We ran DFT-r2SCAN on the (311) surface of Ca3Zr2O7 (space group Cmcm) (ending in half a plane of O over 2 Ca, half a plane of O and O, from the bulk band edges) and found that its conduction band minimum below the vacuum level is 1.55 eV. We ran r²SCAN+rVV10 on the K4Ge(P2S6)2(11-1) surface (space group C2/c) (S termination above half a plane of K, S, S and K, from the bulk band edges) and found that its conduction band minimum below the vacuum level is 3.01 eV. When a Vac_O center in Ba2WO3F4 (space group Cc) (at (0.06, 0.41, 0.18), Wyckoff 4a) is calculated with r²SCAN with HSE06 band edges (remark: further charges may be stable), the (+2/+1) double donor level above the valence band is 3.66 eV, the (+2/+1) double donor level below the conduction band is 1.63 eV, the (+1/0) donor level above the valence band is 4.74 eV and the (+1/0) donor level below the conduction band is 0.56 eV. We ran DFT-HSE06 on a randomly mixed alloy of ZnSnxGe1−xP2 (x = 0.75) (space group I-42d) and found that its energy gap to the conduction band edge at the zone-boundary point k = (0.5, 0.5, 0) is 1.88 eV, its Ec(k ≈ (0.14, 0, 1)) − E_VBM is 1.93 eV and its Ec(k ≈ (0, 0, 0.66)) − E_VBM is 2.10 eV. We ran r²SCAN with HSE06 band edges on a Hf_Y center in Y4Hf3O12 (space group P-1) (Wyck. 2i, x/a = 0.11, y/b = 0.13, z/c = 0.4) and found that its number of unpaired electrons in the +1 charge state is 0.00, its number of unpaired electrons in the 0 charge state is 1 and its number of unpaired electrons in the -1 charge state is 0.00. When a randomly mixed alloy of CaxSr1−xMoO4 (x = 0.25) (space group I41/a) is calculated with DFT-HSE06, the Ec(k ≈ (0.35, 0.54, 0)) − E_VBM is 5.47 eV. When N on O's site next to a vacancy of Ga in InGaZnO4 (space group P2/m) (an ordered alloy) is calculated with DFT-HSE06 (remark: shallow levels aren't counted), the lowest stable charge state q_min is -3 e. We ran r²SCAN+U on the NiAs2O6(10-11) surface (space group P-31m) (O termination above O and As) and found that its Ni magnetic moment (topmost sites, within atomic spheres) is 1.72 μ_B.